DFT results

With PBEsol + Landauer transport, we obtain for a Σ = 13 (431)[-111] symmetrical tilt grain boundary decorated with sulfur in face-centred cubic Cu (dopant on Cu site, 1.02 dopant atoms/nm²) (remark: the same calculation in r2SCAN missed its lab check on pure metals' clean boundaries; may not be converged) a solute-induced increase in specific grain boundary resistance of 0.133 fΩ m², a specific resistance of 0.274 fΩ m², an average electron reflection coefficient of 24.1 % and a Landauer conductance per unit area of 0.8791 ×10¹⁵ S/m².
With LAK + Landauer transport, we obtain for N at the (10-12)[1-210] symmetric tilt grain boundary in hcp Ru (interstitial, 2.92 solute atoms/nm²) (remark: the same calculation in r2SCAN missed its lab check on pure metals' clean boundaries; may not be converged) a solute-induced increase in specific grain boundary resistance of -0.022 fΩ m², a specific resistance of 0.528 fΩ m², an average electron reflection coefficient of 47.9 % and a Landauer conductance per unit area of 0.9078 ×10¹⁵ S/m².